{"formula": "La₃LuO₆", "sg": "Cm", "xc": "DFT (PBE)", "volume per atom [Å3/atom]": 15.8}
{"formula": "KSn2AsBr2", "sg": "P-6m2", "xc": "DFT (PBEsol)", "volume per atom [Å3/atom]": 30.1}